Computed values

| Formula | System | Theory | Remark | W 4f7/2 BE (vs. EF, one-point calibration to experiment) [eV] | ΔEB(W 4f7/2) relative to the substrate line [eV] |
|---|---|---|---|---|---|
| bare W(110) surface | surface W atom (bonded to 10 W, and to Mo and Cl of the adsorbate; 0.1 Å below the adsorbate-free surface's top heavy atom) beside the adsorbed product of the step MoO2Cl2 → MoOCl2* + O*, coverage 0.88 per nm² | PBEsol ΔSCF on r2SCAN+rVV10 geometries | its lab check passed, but had no case like this; the product may have lower forms | 31.15 | -0.24 |